Simulation summary

Mg3Pd4Pb2 (space group P-3m1) was studied in LAK, where its DOS within ~0.2 eV of E_F equals 0.277 states/eV per atom. Within PBEsol, Ga2Al5N4Bi3 (space group R3m) (remark: without LO-TO splitting) is found to have a highest-frequency Γ mode without LO–TO splitting of 760 1/cm. Within PBEsol, FeRh4AgGa2 (space group P4/mmm) is found to have a magnetic moment of 0.6 μ_B/atom. Within LDA, Mo2RhAl (space group P4/mmm) (remark: doubtful: the average over energy may be far from the value at the Fermi level itself, and can even change the other way) is found to have a DOS within ~0.2 eV of E_F of 0.717 states/eV per atom. Within SCAN, InAlP2 (space group P-4m2) (at 2 GPa) is found to have a mean atomic volume of 22 Å^3/atom. Sr2Se3 (space group P-1) was studied in MGGAC, where its effective mass of electrons equals 0.37 m_0. Ca2Ag5Al2 (space group P4/mmm) was studied in HSE06 (remark: doubtful), where its DOS within ~0.2 eV of E_F equals 0.338 states/eV per atom. Within PET-OMat-S (machine-learned potential), MoAlGe (space group I4mm) (remark: without LO-TO splitting) is found to have a highest-frequency Γ mode without LO–TO splitting of 306 1/cm.